DFT results

Calculations on Al₂B₄N₅Sb [Cm, no. 8] with rVV10 yield a mean first-shell distance at the Sb site of 2.306 angstrom.
Calculations on Sb₂Ga₂N₃As [Cm, no. 8] with GGA-PBE (remark: doubtful: the result may have an error that comes from the set-up or the analysis) yield a mean first-shell distance at the Sb site of 2.438 angstrom.
With GGA-PBEsol, we obtain for LaSb₃O₈ [Cm, no. 8] a mean first-shell distance at the Sb site of 2.146 angstrom.
Calculations on SbBN₂ [Cm, no. 8] with rVV10 (remark: doubtful: the result may have an error that comes from the set-up or the analysis) yield a mean first-shell distance at the Sb site of 2.208 angstrom.
With DFT-LDA, we obtain for Al₃B₃N₄Sb₂ [Cm, no. 8] a mean first-shell distance at the Sb site of 2.444 angstrom.
With GGA-PBE, we obtain for SrHfSb6 [Cm] a mean first-shell distance at the Sb site of 3.162 angstrom.
Calculations on antimony(III) selenide [P2₁/m, no. 11] with r²SCAN yield a mean first-shell distance at the Sb site of 3.072 angstrom.
Calculations on Zr4Sb5P3 [Pm] with DFT-LDA yield a mean first-shell distance at the Sb site of 2.963 angstrom.
With r²SCAN, we obtain for Au3Ag2In2Sb3 [Pm] a mean first-shell distance at the Sb site of 3.218 angstrom.